Simulation summary

HSE06 hybrid DFT gives a Hg-on-In substitution in Ca5In2 in #15 (1 in 8) a density of states within about 0.4 eV of the Fermi level of 0.495 states/eV per atom.
vdW-DF2 gives MoN (molybdenum mononitride) in #194 a density of states within about 0.4 eV of the Fermi level of 0.435 states/eV per atom.
r²SCAN+SOC predicts that RbAlS2 in Ama2 (remark: doubtful: it includes the strain energy of another functional's geometry) has a formation energy of -1.5 eV per atom.
HSE06 hybrid DFT predicts that a Br-on-Te substitution in Zr6AlTe2 in #157 (1 in 6) has a density of states within about 0.4 eV of the Fermi level of 0.602 states/eV per atom.
r2SCAN meta-GGA predicts that a neutral Fe-site vacancy in FeCoNi2 in #164 (36-atom cell) has a density of states within about 0.4 eV of the Fermi level of 0.954 states/eV per atom, a spin polarisation near the Fermi level of -68.81 %, a net spin moment of the cell of 52.52 μB and a largest spin moment on one atom of 2.953 μB.
r²SCAN+SOC gives the (11-20) surface of Mo2AlC in #160 (9.0 Å film) a surface energy of 2.6 J/m².
HSE06 hybrid DFT gives the (100) surface of Ir2Si in #62 (5.3 Å film) a calculated band gap of 0.0 eV.
PBEsol+SOC gives YCo2Zn in #160 a magnetic moment of 0.5 μB per atom.
HSE06 hybrid DFT gives a neutral Te-site vacancy (next to 1 Mg, 2 Pb and 3 Sn) in MgPbSn2Te4 in #10 (32-atom cell) a calculated widest gap near the Fermi level of 0.245 eV and a calculated gap between filled and empty levels of 0.245 eV.
DFT (PBEsol) predicts that a Si-on-Ga substitution (site 2 of 3) in MgAg2Ga5 in #55 (1 in 20) has a lattice constant a of 5.500 Å, a lattice constant b of 12.89 Å, a lattice constant c of 3.920 Å, a mean distance from the doped site to its 12 nearest neighbours of 2.888 Å and a change in volume per atom of -0.426 %.
DFT (PBEsol) predicts that Mg2Cu4SiGeS6Se2 in #8 has a hole mass (harmonic mean over directions) of 0.471 m_e and an energy of mixing from MgCu2SiS3Se and MgCu2GeS3Se in the Cm structure of 1.185 meV/atom.
HSE06 hybrid DFT gives the (100) surface of Sr2ZnPBi in #36 (8.8 Å film) a calculated smallest direct gap of 1.008 eV.
HSE06 hybrid DFT gives a Bi-on-Al substitution (6-fold site) in δ-Al3Ni2 in #164 (1 in 18) a density of states within about 0.4 eV of the Fermi level of 0.208 states/eV per atom.
HSE12s predicts that As substituting for Si in A15 Nb3Si in Pm-3n (1 in 8) has a density of states within about 0.4 eV of the Fermi level of 0.863 states/eV per atom.
DFT (PBEsol) predicts that the (110) surface of TiW3 in #225 (6.7 Å film) has a work function of 4.8 eV.
DFT (PBEsol) gives a film with its surfaces parallel to the (110) planes of TmTl (about 11 Å thick, with Zn for the outermost Tl) a work function of 3.3 eV.